First-principles data

| compound | space group | system | method | remark | result |
|---|---|---|---|---|---|
| low-density amorphous structure of InGaZnO₄ at 5.53 grams per cubic centimetre | - | O atom (bonded to 1 Ga and 2 Zn; 2.54 Å from the defect) at an O vacancy holding one H (charge -1; as H on metal; the missing O was bonded to 1 Ga and 2 Zn; nearest metals Zn at 1.8 Å, Zn at 2.5 Å, Ga at 2.7 Å, Zn at 3.4 Å and Ga at 3.8 Å) | HSE06 on r2SCAN geometries | such values missed their lab check; a learned potential made the glass; metals trap two of the electrons, and in HSE06 such forms are almost never as stable as charge +1 | ¹⁷O quadrupolar coupling constant C_Q 4.55 MHz |
| monoclinic ZrO2 | P21/c | interstitial H, in the lowest form on its migration path | PBEsol | not checked against measurements | lowest eigenvalue of the elastic dipole tensor in charge state -1, with the Fermi level at the VBM (positive for lattice expansion) -0.4 eV; median eigenvalue of Pij for q = -1 and EF = Ev (positive = lattice expansion) 2.6 eV; maximum eigenvalue of the elastic dipole tensor Pij for q = -1 and EF = E_VBM (positive = expansive) 10.2 eV |
| gaseous ZrCl4 | - | name: zirconium tetrachloride | binary-encounter-Bethe (BEB) theory on Hartree-Fock orbitals with an ωB97M-V threshold | not checked against measurements; Hartree-Fock's electronic state may differ from DFT's | total electron-impact ionization cross section at the peak 15.4 Å²; incident electron energy at maximum ionization cross section 72 eV |
| α-aluminum(III) oxide | No. 167 | P at the Al position, charge state +2, C3 symmetry | r²SCAN | - | average distance between the defect P atom and 3 neighboring O atoms 1.687 Å; total spin moment m_spin 0 μ_B |
| clean Ru(0001) surface | - | HfCl4 adsorbed on a full inhibitor layer of butanethiol (bound by BuSH → C4H9S* + ½ H2; 5.7 per nm²), A = 1.57 nm², P = 10 Pa | transition-state theory on optB88-vdW//r2SCAN+rVV10 | not checked against measurements; with estimated vibrations | log10(equilibrium coverage) of the molecularly adsorbed species at 250 °C, as a fraction of sites and with reactions neglected -8.9 |
| decomposition of surface-bound CH₃CHCHC to surface-bound CH₂CHCHC and hydrogen adatom on Ni(111) | - | - | rev-vdW-DF2 | not checked against measurements | ΔE of reaction with adsorbates at infinite separation -0.34 eV |
| amorphous Si₃N₄ surface with 4.3 NH₂ and 4.3 NH groups per nm² | - | B atom (in B2H6; bonded to 3 H, and to N of the surface) of reacted B2H6 (rearranged), surface coverage 0.86 nm⁻² | PBEsol ΔSCF on r2SCAN+rVV10 geometries | its lab check passed, but had no case like this; one small patch, and a learned potential made the glass; the surface is metastable, as it has a lower form; other products may be lower | binding energy Eb of the boron 1s level with respect to the vacuum level of the surface without adsorbates (calibrated to one measured line) 193.50 eV |
| supported Nb_2 cluster on a single layer of WSe₂ | - | energetically preferred flat adsorption geometry | r2SCAN+rVV10 | - | minimum Nb-Nb interatomic distance in the cluster 2.19 Å; d_min to surface Se 2.52 Å; cluster net charge from Bader analysis 0.72 e; net spin magnetization of the cluster by Hirshfeld partitioning 0.4 μ_B; binding energy of the cluster to the surface, relative to the free cluster in the same frozen geometry (positive if bound) 1.91 eV |
| gas-phase reaction WO2Cl2 + SiH4 → WO2HCl + SiH3Cl | - | - | transition-state theory on CCSD(T)//PBE0-D3(BJ) | not checked against measurements | log10 of the rate per molecule in s⁻¹ at a co-reactant partial pressure of 100 Pa and 200 °C -9.1; log10 of the rate per molecule in s⁻¹ at a co-reactant partial pressure of 100 Pa and 300 °C -7.0; log10 of the rate per molecule in s⁻¹ at a co-reactant partial pressure of 100 Pa and 400 °C -5.5 |
| gas-phase reaction e + SiHFBrI → SiFBrI + H⁺ + 2e | - | - | CCSD(T)//ωB97X-D3(BJ) | not checked against measurements | thermochemical threshold at 0 K 17.43 eV |
| layered hexagonal (held flat) Zn0.67Mg0.33O with Ge on 2.08% of the cation sites and compensating vacancies on 2.08% of the cation sites | - | stress-free, one quasi-random Zn30Mg16GeO48 cell | HSE06 on r2SCAN+rVV10 geometries | not checked against measurements | VBO vs. wurtzite phase, anion-site alignment -0.03 eV; conduction band minimum relative to that of the wurtzite phase, anion-aligned 0.11 eV |
| amorphous 5:1:6 indium-gallium-zinc oxide | - | In atom (neighbours O at 2.04, 2.06, 2.06 and 2.06 Å; nearest metal Zn at 3.08 Å; 2.31 Å from the defect) at an O vacancy (charge +2; the missing O was bonded to 2 In and 2 Zn; nearest metals In at 2.2 Å, Zn at 2.2 Å, Zn at 2.2 Å, In at 2.3 Å and Zn at 3.6 Å) | LAK ΔSCF on r2SCAN geometries | not checked against measurements; a learned potential made the glass; includes a lasting rearrangement of the glass; without the cell's charged background, about 0.2 eV higher per unit of positive charge | In 3d XPS binding energy shift vs. the mean over In atoms in the defect-free film -0.01 eV |
| aqueous reaction of OH⁻ with [B(OH)₂F-OSiH₃]⁻ (a cluster representing borosilicate glass) that breaks the B–O bond | - | 3 more waters included explicitly, 1 mol dm⁻³ etchant, proceeds dissociatively | PBE0-D3(BJ)/SMD//B3LYP-D4 | this method missed its lab check; continuum solvation is poor at so high a charge | Gibbs free energy of association of the separated reactants into the reactant complex at 25 °C 32.2 kJ mol⁻¹; Gibbs energy of the first transition state relative to the separated reactants (B-O breaks, 25 °C) 74.2 kJ/mol; free energy of the bond-cleaved intermediate (no replacement group bound) with respect to the isolated reactants at 25 °C 31.7 kJ mol⁻¹; Gibbs free energy of TS2 (B–O bond formation and 2 H transfers) relative to the separated reactants at 25 °C 73.8 kJ mol⁻¹; Gibbs free energy change from the separated reactants to the product complex at 25 °C 5.9 kJ mol⁻¹ |
| hydrolytic Si–N scission mediated by aqueous NH₃ in a Si(NHSiH₃)₂F-NHSiH₃ cluster representing silicon nitride | - | 3 added explicit waters, c(etchant) = 1 mol/L, along the associative path | B3LYP-D4/C-PCM | this method missed its lab check; a lower path may exist; ωB97M-V's Si-N barriers are far below those from measured etch rates | Gibbs free energy rise ΔG (25 °C, between the two barrier-defining points of ωB97M-V) 58.1 kJ mol⁻¹ |
| Si(111) slab with a single H atom adsorbed on every top-layer atom | - | band of the antisymmetric deformation of CH3 bonded to C (mixed with the scissor of CH2 bonded to C and N; 7 modes per cell) at the reacting site after the step Si-H* + Hf(NEtMe)4 → Si-Hf(NEtMe)3* + HNEtMe, in-plane cell area of 1.2 nm² | rev-vdW-DF2 | not checked against measurements; the product may have lower forms | absolute IR intensity A per cell (E-field perpendicular to the surface) 1.0 km/mol |
| rearranged form of amorphous SiO2 with F | - | one impact of a neutral 35 eV Ar atom, incident along the normal, aimed at a point 0.1 Å from the middle of the widest gap between the top atoms, on a line that passes 1.84 Å from F 0.5 Å below the top and 1.56 Å from O 1.2 Å below the top, slab at 0 K, depths below the host's highest atom, negative above it | r2SCAN molecular dynamics | one trajectory, not a mean; a learned potential made the glass | distance from the impinging particle to its closest neighbor after 411.3 fs of simulation time 3.66 Å |
| NH₂* dissociation to NH* + H* on the CoSi(100) surface exposing both Co and Si | - | - | harmonic transition-state theory on optB88-vdW//rev-vdW-DF2 | the same calculation in rev-vdW-DF2 missed its lab check on barriers | log10 k_fwd (s⁻¹) at 200 °C -1.2; log10 k_fwd (s⁻¹) at 300 °C 1.4; log10 k_fwd (s⁻¹) at 400 °C 3.2; log10 kb (s⁻¹ per site, unit coverages) at 300 °C 5.3 |
| carbon-doped oxide (SiCOH) with one CH3 for every three Si (amorphous Si₃₀C₁₀O₅₅H₃₀ model) | - | reaction Si-CH3 + HCl → Si-Cl + CH4 of one molecule with one Si-CH3 bond, site selected as typical, Si–C distance 1.83 Å, first shell of 3 O and 1 C for the attacked Si, 3 H and 1 Si for the leaving C, Si–C–neighbor angles 109°, 111°, 112° | PBE0-D3(BJ) on r2SCAN+rVV10 geometries | not checked against measurements; the glass is a bond-switching model | insertion energy of the intact molecule from the gas phase to a site beside the bond in the empty glass -0.23 eV |
| monoclinic diarsenic tritelluride | - | In at the As position, 4i site, CN = 6 (Te), d_avg = 2.87 Å, each μ equal to that of the pure element | rev-vdW-DF2 with HSE06 band edges | not checked against measurements | energy of defect formation with the Fermi level at the gap centre -0.45 eV; favored charge state for the Fermi level at the gap center 0.00 e |
| 180° polarization domain wall on the (100) plane of orthorhombic Hf₀.₅Zr₀.₅O₂ (space group No. 29, Pca2_1) | - | with the tetragonal pattern kept and the polar layers in register, cations ordered in planes that alternate along c, at +1% biaxial strain across the polar axis | LDA on r2SCAN+rVV10 geometries | not checked against measurements; the cell's two walls differ | σDW 230.6 mJ/m²; rigid-wall hopping barrier for one step, O staying in its cation tetrahedron 121.3 mJ/m² |
| gas-phase reaction Mo(SiH3)F5 → MoF5 + SiH3 | - | - | a collision-limit estimate on CCSD(T)//PBE0-D3(BJ) | not checked against measurements | upper limit of log10 k∞ (k∞ in s⁻¹) at 200 °C 7.5; upper limit of log10 k∞ (k∞ in s⁻¹) at 300 °C 9.4; upper limit of log10 k∞ (k∞ in s⁻¹) at 400 °C 10.8 |
| cleavage of CHCHCHCCH* into CHCHCH* and CHC* on IrSi(011) terminated by Si (axis convention b < a < c) | - | - | rev-vdW-DF2 | - | breaking C–C bond length in the transition state 2.15 Å; ν_imag of the transition state (magnitude, slab frozen) 348 1/cm; Q_ads^TS (Bader, net) -1.68 e; ZPE correction to Ea,fwd -0.10 eV |
| two-atom system of uncharged Al and Pb in free space | - | lowest potential curve found, separated-atom asymptote set to zero | scalar-relativistic CCSD(T) | not checked against measurements; lacks spin-orbit coupling, which matters here | interatomic potential at 1.6 Å 11.50 eV; interatomic potential at 1.8 Å 4.510 eV; interatomic potential at 2 Å 1.081 eV; interatomic potential at 2.2 Å -0.704 eV; interatomic potential at 2.4 Å -1.628 eV |
| dissociation of adsorbed CHCC into adsorbed CH and C2 on the Si-terminated NiSi₂(111) surface | - | - | r2SCAN+rVV10//rev-vdW-DF2 | not checked against measurements | ΔE of reaction with adsorbates at infinite separation 1.09 eV |